Simulation summary

crystal  case  functional  remark  quadrupole coupling C_Q of ¹⁷O [MHz]
InGaZnO₄ in a low-density amorphous state at 5.24 g/cm³  O atom (bonded to 1 In and 2 Zn; 3.00 Å from the defect) at an O vacancy (charge +2; the missing O was bonded to 1 In and 2 Ga; nearest metals Ga at 1.9 Å, Ga at 2.0 Å, In at 2.6 Å, In at 3.0 Å and Zn at 3.5 Å)  HSE06 on r2SCAN geometries  such values missed their lab check; a learned potential made the glass  5.91